DFT results

Formula, Space group, System, Functional, Remark, Result
amorphous In-Ga-Zn-O (In:Ga:Zn = 1:3:2), -, "O atom (neighbours Ga at 1.85 Å (which has 4 O), Ga at 1.88 Å (5 O), In at 2.18 Å (5 O); 2.32 Å from the defect) at interstitial H (charge 0; as H on metal; nearest metals In at 2.2 Å, Ga at 2.7 Å, Ga at 2.9 Å, Zn at 3.0 Å and Zn at 3.0 Å)", LAK on r²SCAN geometries, a learned potential made the glass; this form is never the stable one in HSE06, s contribution to the local spin moment in the PAW sphere 0.004 electrons; n_p↑ − n_p↓ within the atomic PAW sphere 0.078 electrons
hexagonal zirconium, P6₃/mmc, Cd_Zr at the (0001) I2 stacking fault, r2SCAN meta-GGA, not checked against measurements, "E_seg at the site nearest the fault plane, negative for binding -0.163 eV; E_seg at the most stable site near the fault, negative for binding -0.182 eV"
O-vacancy defect near the interface of an amorphous HfO₂ film on amorphous InGa₃Zn₂O₈, -, "2.5 Å into the amorphous InGa3Zn2O8 from interface 1, total charge +1, reaction: H in the O vacancy → the vacancy + H on a nearby anion", r²SCAN + transition-state theory with a kT/h prefactor, one path at one site in one model; not checked against measurements, log10(k_f/s⁻¹) with zero-point energy correction at 125 °C 4.3; log10(k_f/s⁻¹) with zero-point energy correction at 400 °C 8.1; log10 of the ZPE-corrected reverse rate constant in s⁻¹ at 125 °C 6.2; log10 of the ZPE-corrected reverse rate constant in s⁻¹ at 400 °C 9.2
an isolated pair of neutral Os and Au atoms, -, "lowest electronic state found, relative to the separate atoms", scalar-relativistic PBE0, "not checked against measurements; lacks spin-orbit coupling, which matters here", pair interaction energy at an interatomic distance of 2 Å 1.156 eV; pair interaction energy at an interatomic distance of 2.2 Å -1.147 eV; pair interaction energy at an interatomic distance of 2.4 Å -1.839 eV
amorphous In-Ga-Zn oxide (In:Ga:Zn = 2:1:1), -, "In atom (neighbours O at 2.14, 2.14, 2.24, 2.27, 2.32 and 2.56 Å; nearest metal Ga at 3.10 Å; 1.98 Å from the defect) at an O vacancy (charge +2; the missing O was bonded to 1 In and 2 Ga; nearest metals In at 2.0 Å, Ga at 2.6 Å, Ga at 2.7 Å, Zn at 3.1 Å and Zn at 3.3 Å)", HSE06 on r²SCAN geometries, "such values missed their lab check, which had only other elements; a learned potential made the glass", quadrupole coupling constant C_Q of ¹¹⁵In 257 MHz; η_Q 0.69
gaseous Ge(NH2)2, -, name: diamidogermanium, r²SCAN-D4//ωB97X-D3(BJ), not checked against measurements, vertical IP 8.90 eV; adiabatic IE 8.49 eV
gas-phase reaction cyclo[CHCHCHCHCHCHCHCH] → cyclo[CCHCHCCHCHCHCH] + H2, -, -, transition-state theory on PBE0-D3(BJ) with Lindemann falloff, the same calculation in ωB97M-V missed its lab check on main-group rates, "common logarithm of the gas-phase rate coefficient in s⁻¹ at 300 °C, N₂ pressure 100 Pa -28.2"
reaction Ru(chd)(CO)3* → Ru(cyclo[CH2CHCHCHCHCH])(CO)3* + H* on Ru(0001) precovered with 7.5 NH per nm², -, "1.59 nm² cell, chd: 1,3-cyclohexadiene", RPBE//rev-vdW-DF2, "a lower path, on which other bonds change too, may exist; the reactant is unbound in this method, so this means little", activation barrier relative to the adsorbed reactant 2.28 eV
electron-induced loss of a singly charged hydrogen cation from gas-phase SiH(NSi₂H₆) leaving neutral Si(NSi₂H₆) and 2 free electrons, -, -, B2GP-PLYP-D3(BJ)//ωB97X-D3(BJ), not checked against measurements, thermodynamic threshold energy at 0 K 16.68 eV
"Al₂O₃ (amorphous, 7.2 surface OH per nm²)", -, "surface O atom (bonded to H and 2 Al, and to Hf of the adsorbate; donating an H bond to O; 1.4 Å below the adsorbate-free surface's top heavy atom) beside intact adsorbed HfF4, at a coverage of 0.90/nm²", r²SCAN ΔSCF on r²SCAN+rVV10 geometries, "its lab check passed, but had no case like this; one small patch, and a learned potential made the glass; the surface is metastable, as it has a lower form; a bond of the surface opens", "O 1s BE (vs. E_vac of the adsorbate-free surface, one-point calibration to experiment) 537.32 eV; O 1s binding energy shift relative to the substrate peak 1.28 eV; initial-state part of BE(O 1s) − BE(substrate O 1s) 0.75 eV; screening component of the substrate-referenced oxygen 1s binding-energy shift 0.53 eV"
β-Si₃N₄(0001) surface bearing 6.0 OH and 6.0 NH per square nanometer, -, "ordered monolayer of the silanetriol C6H8O3Si (O-H* + R-Si(OH)3 → O-Si(OH)2R* + H2O, R = phenyl), coverage 4 molecules nm⁻², 2 per surface cell", optB88-vdW on rev-vdW-DF2 geometries, not checked against measurements; the silanes aren't cross-linked, "per-molecule reaction energy ΔE_r (from the uncoated surface and gaseous reactant, ΔE_r < 0 favorable) -1.03 eV"
one N atom replacing one O atom in amorphous In-Zn oxide (In:Zn atomic ratio 5:1), -, "on a fourfold-coordinated O site with Zn (1.97, 2.01 Å) and In (2.16, 2.18 Å) neighbors in the defect-free host", HISS, "a learned potential made the glass; not checked against measurements, and a related check on crystals missed; a single hole may be bound too weakly; one site in one model", effective two-electron correlation energy (U_eff) -0.63 eV
5-layer stack of BN in Ab Ba Ac Cb Bc stacking, -, "stacking sequence read from the bottom up, capital letters denote anions", rev-vdW-DF2, not checked against measurements, "cell parameter a (kept at the isolated-layer value) 2.509 Å; interlayer E_bind (per interface) 21.23 meV/Å^2; ΔV (top vacuum − bottom vacuum) 284.2 mV; P_2D (out of plane, positive upward) 2.516 pC/m"
amorphous InGaZnO4 with 6.9 OH per nm², -, "C atom (bonded to 3 H and C; one of 3 alike) of intact adsorbed AlEt3, coverage 0.86 per nm²", r²SCAN+rVV10, "one small patch, and a learned potential made the glass; the surface is metastable, as it has a lower form; at best metastable, as a reacted form is lower", min. C-H bond distance 1.09 Å; longest C–H bond length 1.10 Å; C-C bond distance 1.54 Å; vertical distance above the highest heavy atom of the adsorbate-free surface 0.8 Å
"HfO₂:Sm (Pca2₁, 6.25% cation-site substitution, 1.56% of O sites vacant for charge balance)", -, "0 GPa, Hf₃₀Sm₂O₆₃ quasirandom supercell, single configuration", r²SCAN+rVV10, not checked against measurements, unit-cell dimension a 5.255 Å; lattice constant b 5.039 Å; unit-cell edge c 5.079 Å
amorphous SiO2 with 4.1 OH per nm², -, "reaction OH* + BuSH → SBu* + H2O (BuSH = butanethiol), 1.45 nm² cell, gas at 10 Pa", transition-state theory on ωB97M-V//r²SCAN+rVV10, r2SCAN+rVV10 missed its lab check on sticking probabilities; one patch of a glass that a learned potential made; the slab has a lower form, "E_a(from adsorbed state, 250 °C) in the Arrhenius rate law 1.65 eV; log10 of the forward rate constant from the adsorbed state (s⁻¹) at 250 °C -4.0; log10 of the back-reaction rate constant in s⁻¹ at 250 °C 7.3; base-10 logarithm of the reactive sticking coefficient, 250 °C -13.5"
Ru_6 cluster on a 1T-HfS₂ monolayer, -, "most favorable adsorption geometry found, cluster unreacted with the surface", r²SCAN+rVV10, "this method missed its lab check; a larger cell may hold a lower, longer shape; rests on an intact structure that is metastable against reacting with the surface; the flat form isn't level", "energy gain per atom on clustering of isolated adatoms (positive if clustering is favorable) -0.01 eV; detachment energy of one atom to an isolated adatom -0.46 eV; ΔE per atom relative to bulk metal 2.14 eV; average binding energy per atom of the supported cluster, free-atom reference (positive = bound) 4.53 eV; splitting energy into 3-atom + 3-atom adsorbed clusters -0.86 eV"
"free-standing ZrO₂ slab (parent phase: polar orthorhombic Pca21, orientation: (100), cation layers: 6)", -, "polar axis ∥ c, double-sided H₂O adsorption at 4 per 26 Å² per face", r²SCAN+rVV10, not checked against measurements; some molecules are loosely bound and turn easily; sensitive to the arrangement of H, "mean bond length of oxygen with 2 cation neighbours on the face of higher vacuum level E_vac 2.03 Å; mean atoms-in-molecules (AIM) charge per O atom bonded to 2 cations at the face whose vacuum level lies higher -1.27 e; mean bond length of oxygen with 3 cation neighbours on the face of higher vacuum level E_vac 2.14 Å; mean atoms-in-molecules (AIM) charge per O atom bonded to 3 cations at the face whose vacuum level lies higher -1.34 e; average cation–OH bond length for OH coordinated to 2 cations on the higher-vacuum-level face 2.20 Å; mean net charge per OH from Bader analysis (bound to 2 cations, higher-vacuum-level face) -0.70 e"
clean GaN(11-20), -, "reaction Mg(C5H5)2(g) → MgC5H5* + C5H5* (dissociative adsorption; MgC5H5 goes to the Ga atom and C5H5 to the N atom) at two top atoms that surface each other across a trough (bare Ga and bare N), 1.14 nm² cell", ωB97M-V//r²SCAN+rVV10, r2SCAN+rVV10 missed its lab check on barriers; a higher saddle may lie on the way; a lower path may exist; crowded by its periodic images; one fragment hasn't reached its own site; the saddle covers only a later part of the step, "activation energy with respect to the adsorbed reactant 3.10 eV; transition state energy with respect to the isolated reactants 1.12 eV; reverse barrier height E_b,rev 1.90 eV; overall barrier height, largest energy difference between any state and a later, higher one 3.10 eV"
activated complex through which Rh(CH₂CHCH₂)₃ and AlH₃ exchange ligands in the gas phase to form RhH(CH₂CHCH₂)₂ and AlH₂(CH₂CHCH₂), -, reaction step 1 of 2 on the singlet potential energy surface, ωB97X-D3(BJ), -, length of the Rh–C bond that is cleaved in the reaction 2.26 Å; Mayer bond order for the rhodium–carbon bond that undergoes cleavage in the reaction 1.05; length of the Al–H bond that is cleaved in the reaction 1.61 Å; Mayer bond order for the aluminum–hydrogen bond that undergoes cleavage in the reaction 0.79; Rh–H separation for the bond created by the reaction 2.78 Å; Mayer bond order of the new Rh–H bond made by the reaction 0.11
"reaction between surface-bound Ta(CH₃)₃Cl₂ and one hydrogen adatom to give Ta(CH₃)₂Cl₂ and CH₄, both adsorbed, on the N-terminated (101̄1) face of epsilon-phase TaN", -, -, RPBE//rev-vdW-DF2, this method puts whole depositions too far uphill, reaction energy at infinite separation of the adsorbed species -0.28 eV
a-HfO₂ with an OH site density of 6.7 sites/nm², -, "reaction O-[C3H9Si]* + HfCl4 → O-HfCl3* + [C3H9Si]Cl at a full inhibitor layer of (dimethylamino)trimethylsilane (bound by SiMe3(NMe2) + H* → SiC3H9* + C2H7N; 2.5 per nm²), 1.19 nm² supercell", ωB97M-V//r²SCAN+rVV10, not checked against measurements; one patch of a glass that a learned potential made, "TS energy relative to separated reactants -0.45 eV; energy barrier with respect to the adsorbed state 1.12 eV; reaction energy before product desorption, relative to the separated reactants -1.58 eV; reaction energy from the separated reactants to the separated products -1.10 eV"
the aqueous cleavage of the Zr-O bond of Zr(OH)3-OZr(OH)3 (a cluster model of ZrO2) by H3PO4, -, "3 further explicit waters, etchant at 1 mol/L, a path on which the metal first binds the new group", ωB97M-V/C-PCM//B3LYP-D4, "this method missed its lab check; no saddle was found, so a constrained structure stands in for it; includes the metal's uptake of water; the metal may hold too few waters; forms with a further bridge, which can be much lower, were left out", Gibbs free energy of the fourth transition state (Zr-O bond cleavage) relative to the separated reactants at 25 °C -57.2 kJ/mol
aluminum nitride, -, "nitrogen vacancy defect paired with a germanium substitutional on aluminum (Vac_N–Ge_Al), minimum-energy configuration at every charge state", r2SCAN meta-GGA, not checked against measurements, "V_rel (q = 0) 1.8 Å^3; formation energy sensitivity to equibiaxial tensile strain in the (001) plane for the defect with charge 0, ∂E_form/∂ε 170 meV/%; formation energy change per unit tensile strain under [100] uniaxial stress, defect charge 0 60 meV/%"
"Ca-doped m-ZrO₂ (P21/c), 3.12 cat% Ca, with 1.56% compensating O vacancies", -, "coherent with the (001) plane of the polar phase at -2% biaxial strain, in its own most stable orientation, one SQS supercell (Zr₃₁CaO₆₃)", r2SCAN meta-GGA, not checked against measurements, film energy relative to the polar orthorhombic phase (Pca2_1) film -32.6 meV per formula unit
MoCp(CO)2(NO) adsorbed on Mo(110) precovered with 11.4 H per nm², -, surface cell area 1.75 nm², optB88-vdW//rev-vdW-DF2, the same calculation in rev-vdW-DF2 missed its lab check on clean surfaces; an adsorbed state may be short-lived; it may split as it lands, ΔΔE_ads vs. clean surface (positive = weaker binding) 0.84 eV
single Ni atom on unsupported 1H-phase MoS₂ monolayer with one Mo atom removed, -, "adsorption site, 80-atom periodic sheet", HSE06+rVV10 on r²SCAN+rVV10 geometries, -, HOMO energy referenced to vacuum at the atom-bearing face -6.07 eV; LUMO energy referenced to vacuum at the atom-bearing face -4.95 eV
amorphous In-Ga-Zn-O (In:Ga:Zn = 4:1:1), -, "O atom (bonded to 2 In and 2 Zn; 3.13 Å from the defect) at an O vacancy (charge 0; the missing O was bonded to 3 In and 1 Zn; nearest metals In at 1.7 Å, In at 2.1 Å, Zn at 2.3 Å, In at 2.4 Å and Zn at 3.3 Å)", LAK on r²SCAN geometries, "such values missed their lab check; a learned potential made the glass; it may ionize in a larger cell; the sign means little, as η is near 1", C_Q(¹⁷O) -2.46 MHz
tetragonal BTO, P4mm, "tetragonal perovskite structure, in tension along [110], other stresses relaxed", r2SCAN meta-GGA, "in r2SCAN the structure is unstable, or nearly so, even before it's strained", elastic strain energy per atom under a tensile strain of 15% 200.0 meV/atom; elastic strain energy per atom under a tensile strain of 17.5% 262.8 meV/atom; elastic strain energy per atom under a tensile strain of 20% 331.7 meV/atom; elastic strain energy per atom under a tensile strain of 22.5% 405.8 meV/atom; elastic strain energy per atom under a tensile strain of 25% 484.6 meV/atom; elastic strain energy per atom under a tensile strain of 27.5% 567.5 meV/atom
corundum-type gallium(III) oxide, -, "antimony substitutional on gallium (Sb_Ga), direction-averaged value for charge-neutral defects", HSE06 (partly with r²SCAN force constants) + T-matrix and Boltzmann transport, the same calculation in r2SCAN missed its lab check, "phononic thermal conductivity at 300 K with 1 × 10¹⁷ defects per cubic centimeter 14.7 W/(m K); κ_ph (T = 300 K, n_def = 1 × 10¹⁸ cm⁻³) 14.7 W/(m K); κ_ph (T = 300 K, n_def = 1 × 10¹⁹ cm⁻³) 14.4 W/(m K); phonon thermal conductivity at 300 K and a defect density of 1 × 10²⁰ cm⁻³ 12.6 W/(m K); lattice thermal conductivity at 300 K for a defect concentration of 1 × 10²¹ cm⁻³ 7.80 W/(m K)"
"Ir-on-Ir(111) thermal ALD recipe with the dosing order (MeCp)Ir(1,5-COD) → CH₃CH₂OH", -, "doses: 10 Pa for 2 s then 100 Pa for 10 s, with 5 s purges, cod: 1,5-cyclooctadiene", a mean-field microkinetic model on optB88-vdW//rev-vdW-DF2 (worse than guessing on published processes), "this model missed its lab check; the model has no sink for the precursor's carbon, so any that stays limits growth; no growth of Ir, with solid C favoured; that may be false, as this functional puts deposition too far uphill", "net GPC (Ir, 100 °C) 0.00 atoms/nm²; net GPC (Ir, 200 °C) 0.00 atoms/nm²; net GPC (Ir, 300 °C) 0.00 atoms/nm²; net GPC (Ir, 400 °C) 0.00 atoms/nm²"
CH₃CH₂CH₃(ads) → CH₃CH₂CH₂(ads) + H(ads) on Si-terminated tetragonal MoSi₂(112), -, -, rev-vdW-DF2, this method missed its lab check, activation barrier relative to the adsorbed reactant 1.41 eV; transition-state energy referenced to the vapor-phase reactant 1.09 eV